DFT results

| formula | symmetry | system | method | distance between the Al-Sc neighbours that the load stretches most (at 12.5% tensile strain) [Å] | distance between the Al-Sc neighbours that the load stretches most (at 15% tensile strain) [Å] | distance between the Al-Sc neighbours that the load stretches most (at 17.5% tensile strain) [Å] | distance between the Al-Sc neighbours that the load stretches most (at 20% tensile strain) [Å] | distance between the Al-Sc neighbours that the load stretches most (at 22.5% tensile strain) [Å] | distance between the Al-Sc neighbours that the load stretches most (at 25% tensile strain) [Å] |
|---|---|---|---|---|---|---|---|---|---|
| scandium trialuminide | Pm-3m, No. 221 | L1_2 phase, under uniaxial tensile stress along [111] | r2SCAN | 3.121 | 3.171 | 3.220 | 3.270 | 3.320 | 3.371 |